Computed values

| Formula | Symmetry | Functional | ΔH$_{f}$ [eV per atom] | lab value |
|---|---|---|---|---|
| Co1 Fe1 O8 Sr4 | Cmmm, no. 65 | r²SCAN+U | -2.40 | - |
| As6 Ca3 Hf1 Th2 | C2/m, no. 12 | r²SCAN+rVV10 | -1.49 | - |
| Ag1 Al1 Zn4 | F$\bar{4}$3m, no. 216 | DFT-r2SCAN | 0.05 | - |
| Fr4 P4 Rb1 | Cm, no. 8 | r²SCAN+rVV10 | -0.49 | - |
| Al2 Nb3 Pt4 | C2/m, no. 12 | DFT-r2SCAN | -0.84 | - |
| Al9 La3 Pd2 | Immm, no. 71 | DFT-r2SCAN | -0.63 | - |
| C$_{12}$H$_{16}$Cd$_{5}$Cl$_{2}$N$_{28}$O$_{2}$ | P$\bar{1}$, no. 2 | r²SCAN+rVV10 | -0.02 | - |
| Cr1 Si1 | P4/nmm, no. 129 | DFT-r2SCAN | -0.14 | Cr1 Si1 (P213): formation enthalpy -15 kcal/mol (298 K) |
| H2 I1 Li1 S1 | Pmma, no. 51 | r²SCAN+rVV10 | -0.64 | - |
| Au1 Ga3 Nb12 | Pmmm, no. 47 | DFT-r2SCAN | -0.21 | - |
| Al2 La3 Pt4 | C2/m, no. 12 | DFT-r2SCAN | -1.19 | - |
| Cs1 O1 Pa1 S2 | P2$_{1}$/m, no. 11 | r²SCAN+rVV10 | -2.32 | - |
| Br6 Na1 Pu1 V1 | P$\bar{3}$1c, no. 163 | r²SCAN+U | -1.67 | - |
| Ca1 Ir1 Pt1 | Imma, no. 74 | DFT-r2SCAN | -0.78 | - |
| Mg1 Ni2 Si1 | Pnma, no. 62 | DFT-r2SCAN | -0.42 | - |
| Ca1 Li1 P1 | Pnma, no. 62 | DFT-r2SCAN | -1.20 | - |